SrH2S2, 2D sheet, bilayer, parallel stacking, H over Sr; r2SCAN+D3(BJ); bilayer E_bind per unit area 0.166 J/m²
Sb2SSe2, 2D sheet, two monolayers stacked with a 180° twist, selenium above selenium; rev-vdW-DF2; bilayer E_bind per unit area 0.193 J/m²
VSe2H, sheet, two layers, turned 180°, Se over Se; DFT-LDA; bilayer E_bind per unit area 0.108 J/m²
Te2As2S, 2D sheet, bilayer, one layer rotated by 180°, Te directly above S; r2SCAN+D3(BJ); bilayer E_bind per unit area 0.345 J/m²